DFT results

r2SCAN+D3(BJ)-ATM predicts that ScAuSnS4 (Imma) has a calculated smallest direct gap of 0.184 eV.
HSE06 gives LiIn2Se3I (Cm) a calculated smallest direct gap of 2.287 eV.
evGW0@r2SCAN predicts that Bi6S2Te7 (C2/m) has a calculated smallest direct gap of 0.739 eV.
HSE06 gives CsCdIrCl6 (P312) a calculated smallest direct gap of 3.952 eV.
evGW0@r2SCAN predicts that SrGeBr6 (Fm-3m) has a calculated smallest direct gap of 3.020 eV.
HSE06@PBE gives TaAs2PO10 (Fmmm) (at 8 GPa) a calculated smallest direct gap of 3.170 eV.
DD-r2SCANH gives NaCaLuF6 (P3) a calculated smallest direct gap of 12.65 eV.
revPBE0 predicts that ordered Cd0.25Mg0.75S0.75Se0.25 (Pmm2) has a calculated smallest direct gap of 4.227 eV.
r2SCAN50 gives SrAg2S2 (P-3m1) a calculated smallest direct gap of 4.432 eV.
HSE06 predicts that rhombohedral Sb2Se3 has a calculated smallest direct gap of 0.307 eV. In experiments on Sb2Se3 (Pnma), the smallest direct gap is 1.22 eV.
DD-r2SCANH gives Ta2Se5 (Pmmn) (-2% biaxial strain in the (001) plane) a calculated smallest direct gap of 1.519 eV.
evGW0@r2SCAN gives Ba2HfOS3 (Immm) a calculated smallest direct gap of 3.208 eV.